We ran DFT-HSE06 on a barium substitutional on gallium in zinc indium gallium oxide ZnInGaO4 (space group #160) (remark: not checked against measurements) and found that its luminescence band width at 300 K for capture of an electron by the defect with charge 0 is 0.60 eV. When Ga diffusion along the Σ7 (321)[-111] symmetric tilt grain boundary in fcc Au is calculated with DFT-PBEsol (remark: the same calculation in r2SCAN missed its lab check), the Em of the Ga–vacancy complex on Au sites, ∥ [-111] is 0.63 eV, the Em of the Ga–vacancy complex on Au sites, ∥ [1-45] is 0.63 eV, the Em of the Ga interstitial/interstitialcy along [-111] is 0.81 eV and the Em of the Ga interstitial/interstitialcy along [1-45] is 0.87 eV. We ran rev-vdW-DF2//PBE0-D3(BJ) on the gas-phase reaction Si2H6 → SiH3SiH2 + H (remark: not checked against measurements) and found that its reaction enthalpy at 298 K is 365.1 kJ/mol. When single Ag atom on freestanding 1H-phase MoS2 monolayer with two S vacancies on opposite faces at nearest sites is calculated with HSE06+rVV10 on r2SCAN+rVV10 geometries (remark: the same calculation in r2SCAN+rVV10 missed its lab check), the E_ads at the most favorable site, referenced to the isolated atom, positive for binding is 2.60 eV, the saddle-point energy for passing through, measured from the free-atom limit is 1.40 eV, the energy change from an adatom on the pristine sheet to the most stable site is -1.88 eV and the energy of the penetration transition state referenced to the adatom on the pristine sheet is 2.12 eV. We ran r2SCAN with HSE06 band edges on S on N's site in β-Si3N4 (space group P63/m) (on the 2c site with 3 Si neighbours at a mean 1.73 Å, with the pure elements as reservoirs) (remark: not converged with the cell's size; not checked against measurements) and found that its ΔHf (EF = E_VBM + Eg/2) is 4.15 eV and its thermodynamically stable charge state at EF = E_VBM + Eg/2 is 1 e. When the formation of CH3C(CH2)2NH2* and H* from CH3C(CH2)(CH3)NH2* on the Mo/N-terminated β-Mo2N(001) slab is calculated with optB88-vdW//rev-vdW-DF2 (remark: the same calculation in rev-vdW-DF2 missed its lab check), the forward activation barrier from the adsorbed reactant is 0.77 eV. We ran transition-state theory on optB88-vdW//r2SCAN+rVV10 on the reaction [C2H3O2]* + Ru(dmbd)(CO)3 → [C2H3O2]Ru(dmbd)(CO)2* + CO (Ru(dmbd)(CO)3 = tricarbonyl(2,3-dimethylbutadiene)ruthenium) at a full inhibitor layer of acetic acid (bound by AcOH → C2H3O2* + ½ H2; 5.6 per nm²) on clean TiN(100) (at a gas pressure of 10 Pa, in a 1.78 nm² simulation cell) (remark: not checked against measurements; from a constrained structure, not a true saddle; its electronic state is in doubt; the final products' energy is unknown; with estimated vibrations) and found that its log10 of net reaction events per site per second at 150 °C, disregarding competing reactions is -47.5, its log10 of net reaction events per site per second at 250 °C, disregarding competing reactions is -39.1 and its log10 of net reaction events per site per second at 350 °C, disregarding competing reactions is -33.4. We ran HSE06-D3(BJ)//r2SCAN+rVV10 on the etch step (*O)SiF3 + HCl(g) → *OH + SiClF3(g) (HCl breaking the last Si-O back bond; once the site has reacted with 2 HF) on OH-covered amorphous SiO2 (4.1 nm⁻²) (bonded neighbors of one Si in the initial state: F (1.56 Å), F (1.57 Å), F (1.57 Å), O (1.60 Å), lateral cell area 1.45 nm²) (remark: not checked against measurements; a better way to the gas may need less; one patch of a glass that a learned potential made; one site of one small amorphous model; the surface is metastable, as it has a lower form) and found that its desorption energy of the gaseous reaction product is 0.40 eV.